Simulation summary

Calculations on Cs3CuCd2F9 (C2/m) with DFT-r2SCAN yield an average electron effective mass of 8.80 mₑ. With r2SCAN+U, we obtain for Rb2KUBr8 (P2/m) an average electron effective mass of 32.00 mₑ. Calculations on C4H4N6S2 (C2/c) with r2SCAN+rVV10 yield an average electron effective mass of 10.00 mₑ. With DFT-r2SCAN, we obtain for Ag2MgSiSe3S (Cm) an average electron effective mass of 0.20 mₑ. With r2SCAN+rVV10, we obtain for CrSbTe3 (Pnma) an average electron effective mass of 1.30 mₑ. With r2SCAN+rVV10, we obtain for C4H5DyN2O7S (P21/c) an average electron effective mass of 12.00 mₑ. With DFT-r2SCAN, we obtain for rhombohedral neodymium aluminate an average electron effective mass of 0.87 mₑ. With r2SCAN+U, we obtain for Ca2CoIrO6 (P2_1/c) an average electron effective mass of 10.00 mₑ. Calculations on CoSI (C2/m) with r2SCAN+rVV10 yield an average electron effective mass of 0.84 mₑ. With DFT-r2SCAN, we obtain for Sr3SeO6 (Cc) an average electron effective mass of 0.67 mₑ. With DFT-r2SCAN, we obtain for MgTiN2 (Pnma) an average electron effective mass of 0.73 mₑ. Calculations on YScO3 (P63/mmc) with DFT-r2SCAN yield an average electron effective mass of 0.92 mₑ.